Calculated properties

crystal; symmetry; theory; remark; result
ordered In0.75Ga0.25Se; Cm, No. 8; PET-OMAD-S+D3(BJ) (machine-learned potential); without LO-TO splitting; maximum zone-center phonon frequency (no LO-TO splitting) 262 cm⁻¹
Ga2Ca2O5; Ima2, No. 46; LMBJ; -; "computed width of the largest electronic gap close to E_F 4.724 eV; computed occupied-unoccupied gap 4.724 eV"